Simulation summary

Task: estimate the r2SCAN result for Ti2Be17 (space group P63/mmc).
Answer: width of the hyperbolic frequency range 0.00 eV and mean imaginary dielectric constant ε₂ due to interband transitions at wavelengths of 800 to 2500 nm 36